{"formula": "RuCuZn2", "sg": "Fm-3m", "case": "elements: metals", "xc": "DFT-r2SCAN", "energy of the cheapest swap of two unlike atoms [eV]": 0.15}
{"formula": "Co24Ni5", "sg": "I-43m", "xc": "DFT-r2SCAN", "energy of the cheapest swap of two unlike atoms [eV]": -0.12}
{"formula": "AuBiO₂", "sg": "#11", "xc": "DFT-r2SCAN", "energy of the cheapest swap of two unlike atoms [eV]": 2.64}
{"formula": "AlCo₄Fe₃", "sg": "#229", "case": "elements: metals", "xc": "DFT-r2SCAN", "energy of the cheapest swap of two unlike atoms [eV]": -0.21}
{"formula": "Co₁₃Fe₄Nd₂", "sg": "#160", "xc": "DFT-r2SCAN", "energy of the cheapest swap of two unlike atoms [eV]": -0.07}
{"formula": "AlFe₂Th", "sg": "#51", "xc": "DFT-r2SCAN", "energy of the cheapest swap of two unlike atoms [eV]": 0.76}
{"formula": "FeMn₂B₂", "sg": "#127", "xc": "DFT-r2SCAN", "energy of the cheapest swap of two unlike atoms [eV]": 0.43}
{"formula": "Ni₁₆FeCa₂", "sg": "#160", "xc": "DFT-r2SCAN", "energy of the cheapest swap of two unlike atoms [eV]": 0.08}
{"formula": "Ni₂₅Si₉", "sg": "#147", "xc": "DFT-r2SCAN", "energy of the cheapest swap of two unlike atoms [eV]": 1.48}
{"formula": "Al2GeTe", "sg": "I-42d", "xc": "DFT-r2SCAN", "energy of the cheapest swap of two unlike atoms [eV]": 0.75}
{"formula": "ThCr2Si2-type Co₂LaSi₂", "case": "elements: metals", "xc": "DFT-r2SCAN", "energy of the cheapest swap of two unlike atoms [eV]": 2.46}
{"formula": "CuHg2AlSe4", "sg": "I-4", "xc": "DFT-r2SCAN", "energy of the cheapest swap of two unlike atoms [eV]": 0.24}